Calculated properties

| Compound | Symmetry | Case | Method | Result |
|---|---|---|---|---|
| francium rubidium potassium bromide FrRbK2Br4 | #10 | - | PET-MAD-S 1.6 (machine-learned potential) | elastic Debye temperature θD 134.8 K |
| BaMg6Ag4 intermetallic | #187 | - | HSE | electronic DOS in a window of about ±0.4 eV centered on the Fermi energy 0.479 states/eV per atom |
| La8Sb2Te4SeS | C2/m | - | r²SCAN | density ρ 6.269 g/cc; mean nearest-neighbour (NN) spacing 3.121 Å; a-axis length 15.59 Å; b-axis length 9.010 Å; unit cell dimension c 9.083 Å; β angle of the conventional unit cell 124.8 ° |
| TiCrIr6 intermetallic | #187 | point defect Au_Ir (site 2 of 2), substituted fraction x = 1/18 | r²SCAN+rVV10 | substitutional energy 1.33 eV |